α-cristobalite SiO2(101) with 4.9 single silanols per nm², band of the antisymmetric N-H stretch of NH2 bonded to Hf (one mode per cell) at the reacting site after the step O-HfI3* + NH3 → O-HfI2(NH2)* + HI (earlier: HfI4 binds at O-H and loses I as HI), 1.6 nm² cell / rev-vdW-DF2 (remark: not checked against measurements; the product may have lower forms) / infrared intensity I_⊥ (per cell, field perpendicular to the surface plane): 6.9 km/mol